compound	space group	method	calculated band gap [eV]	experiment
Rb2PaI5F	I4mm	HSE	3.10	-
Ba2Bi2O5	P21/c	GW (G₀W₀@r²SCAN)	3.35	-
LaSc2Zn	P4/mmm	r²SCAN	0.00	-
C2H8Mn2N2Se2	Pbca	HSE	3.82	-
LiHfAl6	P4/mmm	r²SCAN	0.00	-
cotunnite-type barium bromide chloride	-	r²SCAN+rVV10	5.21	-
Na4CrRh3S8	R-3m	r²SCAN	1.21	-
Ba7TeSe5	Cmcm	HSE	0.00	-
Sr2CoO2Br2	I4/mmm	HSE	4.08	-
Rb3MgHg2Cl9	P-3m1	r²SCAN+rVV10	1.27	-
RaLa2Fe2O7	I4/mmm	HSE	3.72	-
Tl2InCl3	Cmcm	HSE	2.96	-
SrUO4	Pbcm	HSE	4.04	-
Ba3GeP4	Pnma	HSE	1.15	-
K2UGeTe4	P2/m	HSE	1.51	-
Be2ICl3	Cm	HSE	6.50	-
BaCu2S2	P-3m1	r²SCAN	1.15	BaCu2S2 (α, Pnma): band gap 2.3 eV
Ta2PTe2	R-3m	r²SCAN+rVV10	0.00	-
BaYCoMnO5	Cm	HSE	0.00	-
C7H11NO3S	Cc	HSE	6.78	-
manganese tetraborate	Cmcm	HSE	6.57	-
V6O7F5	P1	HSE	1.55	-
Ba3Si4	P42/mnm	r²SCAN	0.10	-
Mg3CuSi2	Pnma	r²SCAN	0.00	-